crystal & space group & case & theory & remark & result \\
\hline
a-HfO$_{2}$ with an OH site density of 6.7 sites/nm² & - & (cyclopentadienyl)tris(dimethylamido)hafnium adsorbed on a full inhibitor layer of hexafluoroacetylacetone (enol) (bound by Hhfac + OH* → C5HO2F6* + H2O; 2.5 per nm²), less one molecule per cell,, 1.19 nm² periodic slab, gas held at 10 Pa & transition-state theory on r2SCAN+rVV10 & not checked against measurements; one patch of a glass that a learned potential made; the reference layer relaxed to a lower form; with estimated vibrations & log10 of the equilibrium fractional coverage by the intact molecule, ignoring reactions (250 °C) -6.3 \\
Hf(NMe2)4 adsorbed on fluorinated rutile TiO2(110), with 5.2 terminal F and 5.2 bridging F per nm² & - & coverage 0.87 per nm², reacted: its Hf on 2 F, rearranged, and in the adsorbate 1 Hf-N and 1 C-H bonds opened and 1 N-H and 1 C-N bonds formed & RPBE-D3//r2SCAN+rVV10 & not checked against measurements; electrons probably enter the slab's conduction band, so it's sensitive to the cell and method; depends on the slab's thickness; the surface is metastable, as it has a lower form; other products may be lower & reactive adsorption energy from the gas (negative if exothermic) -4.23 eV \\
CdZrO$_{3}$ in its defect-pyrochlore form & - & stress-free, space group Fd-3m & r2SCAN+rVV10 & not checked against measurements; the defect-pyrochlore cell is probably only metastable; the defect-pyrochlore cell's phonons weren't tested & shortest lattice constant 10.418 Å; middle lattice constant 10.418 Å; longest lattice constant 10.418 Å; volume per formula unit 70.67 Å³; largest displacement from an ideal site 0.31 Å \\
non-crystalline InGaZnO$_{4}$ & - & O atom (bonded to 1 In, 1 Ga and 2 Zn; 3.68 Å from the defect) at an O vacancy (charge +2; the missing O was bonded to 2 In and 1 Zn; nearest metals Zn at 2.0 Å, In at 2.1 Å, In at 2.3 Å, Zn at 2.7 Å and Zn at 3.1 Å) & r2SCAN & not checked against measurements; a learned potential made the glass; without the cell's charged background, about 0.2 eV higher per unit of positive charge; with the core hole its sign may differ & initial-state O 1s binding-energy shift (relative to its element's mean in the defect-free film) 0.30 eV; initial-state O 1s binding-energy shift (relative to the same atom without the defect) -0.27 eV \\
amorphous 1:3:6 indium-gallium-zinc oxide & - & Zn atom (neighbours O at 1.92, 1.93 and 1.99 Å; H at 1.73 Å; nearest metal Zn at 2.88 Å; 1.73 Å from the defect) at interstitial H (charge 0; as H on metal; nearest metals Zn at 1.7 Å, Zn at 1.7 Å, Zn at 2.8 Å, Zn at 3.0 Å and Zn at 3.1 Å) & HSE06 on r2SCAN geometries & a learned potential made the glass; the structure isn't a minimum in HSE06; this form is never the stable one in HSE06 & net s spin on the atom (in its PAW sphere) -0.006 electrons; net p spin on the atom (in its PAW sphere) 0.011 electrons; net d spin on the atom (in its PAW sphere) 0.028 electrons \\
Fe_W with adjacent adsorbed H in monolayer 2H-WSe$_{2}$ without substrate & - & - & r2SCAN+rVV10 & - & most stable charge with Fermi level in mid gap 0.00 e \\
glassy ZrSiO$_{4}$ & - & reaction Zr-O + H2O → Zr-OH + H-O of one molecule with one Zr-O bond, at one 2.02 Å bond picked for a low product, with the attacked Zr bonded to 6 O, and the leaving O to 3 Zr at angles of 92° and 159° to the bond, at the transition state & r2SCAN+rVV10 & a learned potential made the glass; other bonds change too; the attacked bond doesn't fully break; a higher saddle may lie on the way & distance from the attacked Zr to the leaving O 2.28 Å; distance from the attacked Zr to the molecule's O 2.29 Å; distance from the molecule's O to the transferred H 1.37 Å; distance from the leaving O to the transferred H 1.04 Å \\
wurtzite GaN & P63mc & interstitial P, in the growth that favours it most, with chemical potentials relative to the elements of -0.78 eV for P & r2SCAN with HSE06 band edges & a lower state may be missing; not checked against measurements & formation energy with Fermi level at valence band top (charge +1) 5.76 eV; formation energy with Fermi level at valence band top (charge 0) 7.43 eV; formation energy with Fermi level at valence band top (charge -1) 10.32 eV; formation energy with Fermi level in mid gap 7.37 eV \\